At the PBE0-D3(BJ) level, gaseous Ti(SH)4 shows a R(Ti-S), central atom-ligand of 2.269 Å, an intrinsic atomic orbital (IAO) charge of the central Ti atom of 1.05 e and an atoms-in-molecules (AIM) charge of the central Ti atom of 1.86 e. At the ωB97X-D3(BJ) level, gaseous Ti(SH)4⁻ (doublet, anion of: tetrakis(sulfanyl)titanium) shows a Ti–S distance (center to ligand) of 2.356 Å, a smallest S–Ti–S bond angle of 106 degrees and a maximum bond angle θ(S-Ti-S) of 112 degrees. At the ωB97X-D3(BJ) level, gaseous Ti(SH)3 (name: tris(sulfanyl)titanium) shows a Ti–S distance (center to ligand) of 2.284 Å, a smallest S–Ti–S bond angle of 119 degrees and a maximum bond angle θ(S-Ti-S) of 120 degrees.